h-boron nitride, defect pair of an aluminum-on-boron substitution and a nitrogen vacancy defect, at the measured lattice, charge 0, spin 1/2, about C2 symmetry, nucleus: B with 3 N at 1.44 Å, 2.47 Å from the atom with the most spin, mean of 2 alike | r2SCAN on HSE06 geometries | ¹¹B quadrupolar coupling constant C<sub>Q</sub>: 3.75 MHz | site spin magnetisation (Voronoi-cell integration): 0.013 electrons